DFT results

TASK predicts that a Ga DB (N_3 back-bonds) with added S, SiO2 on polar GaN, near-interface (0.7 Å deep in GaN, interface 1, Ga-face (0001) GaN/SiO2) (remark: one site in one model; a metastable level in HSE06; a lower structure may be missing; the passivant also bonds to other atoms; the same calculation in HSE06 missed its lab check) has a Fermi level position above the GaN VBM where the stable charge state changes between +1 and 0 of 1.51 eV and a Fermi level position above the GaN VBM where the stable charge state changes between 0 and -1 of 0.94 eV. DFT-r2SCAN predicts that an N vacancy with added H near the interface of Si3N4 on the polar faces of GaN (3.9 Å into the GaN from interface 1, the Ga face, (0001), of GaN against Si3N4) (remark: one site in one model; a metastable level in HSE06; the same calculation in HSE06 missed its lab check) has a Fermi level position above the GaN VBM where the stable charge state changes between +1 and 0 of 1.24 eV. HISS predicts that a Ga dangling bond (backed by three N) with added SH near the interface of Al2SiO5 on GaN(0001) (0.8 Å deep in GaN, interface 1, Ga-face (0001) GaN/Al2SiO5) (remark: one site in one model; a metastable level in HSE06; a lower structure may be missing; the passivant also bonds to other atoms; a nearby site is lower; a lower state of another sort isn't counted; its depth differs with its charge; the same calculation in HSE06 missed its lab check) has a Fermi level position above the GaN VBM where the stable charge state changes between +1 and 0 of 1.44 eV. DFT-HSE06 gives the Ga vacancy plus 3 H near the interface of Al2O3 on GaN(0001) (3.4 Å deep in GaN, interface 1, Ga-face (0001) GaN/Al2O3) (remark: one site in one model; a metastable level; this method missed its lab check) a Fermi level position above the GaN VBM where the stable charge state changes between +2 and +1 of 0.67 eV.